crystal	space group	functional	result
At6 Ga1 In1	#5	r2SCAN+D3(BJ)	In–neighbour distance averaged over the 6 closest atoms 3.019 Å; Ga–neighbour distance averaged over the 6 closest atoms 2.905 Å
In3 S2 Te2	#12	PBEsol	In–neighbour distance averaged over the 6 closest atoms 2.839 Å
In2Si2O7	C2/m	r²SCAN	In–neighbour distance averaged over the 6 closest atoms 2.180 Å